compound	case	method	remark	result
a-SiOCN containing 11 at.% H (Si40O40N18C10H14 cell)	reaction Si-N + CH3OH → Si-OCH3 + H-N of one molecule with one Si-N bond, at one 1.72 Å bond picked as typical, with the attacked Si bonded to 2 O and 2 N, and the leaving N to 3 Si at angles of 122° and 127° to the bond, at the transition state	r2SCAN+rVV10	the glass is a bond-switching model; other bonds change too; the attacked bond doesn't fully break	ν_imag (rest of the glass frozen) 1161 1/cm; Si–N distance for the scissile bond (attacked to departing atom) 1.86 Å; Si–O distance (attacked atom to the molecule's O) 1.99 Å; O–H distance (O from the molecule, H the transferred atom) 1.25 Å; N(leaving)–H(transferred) distance 1.29 Å
phosphosilicate glass with one P to eight Si (modelled as Si32P4O74)	reaction P-O + H2S → P-SH + H-O of one molecule with one P-O bond, at one 1.58 Å bond picked as typical, with the attacked P bonded to 4 O, and the leaving O to 2 P at an angle of 132° to the bond, at the transition state	r2SCAN+rVV10	the glass is a bond-switching model; the highest of 2 saddles; a higher saddle may lie on the way	ν_imag (rest of the glass frozen) 514 1/cm; P–O distance for the scissile bond (attacked to departing atom) 1.56 Å; P–S distance (attacked atom to the molecule's S) 2.75 Å; S–H distance (S from the molecule, H the transferred atom) 1.69 Å; O(leaving)–H(transferred) distance 2.91 Å